According to DFT (PBEsol), a (1 0 0)-oriented surface of NiPtMo in Imm2 (slab thickness = 5.4 Å) has an average nearest-neighbor distance of 2.494 Å, an extent of the slab's atomic coordinates along the surface normal of 3.878 Å and a minimum nearest-neighbour distance of 2.473 Å.
According to DFT (PBEsol), a (0 1 0)-oriented surface of NbTa₂HfO₈ in Imm2 (slab thickness = 10.5 Å) has a calculated energy gap of 0.00 eV.
At the DFT (PBEsol) level, SiC3O8 in C2 shows a formation enthalpy of -1.41 eV per atom.
According to DFT (PBE), CuLi in P4/mmm has a V/N of 13.1 Å³ per atom.